formula  symmetry  theory  bulk modulus [GPa]
GaAg$_2$SrGe  I4mm  MACE-MPA-0 (machine-learned potential)  55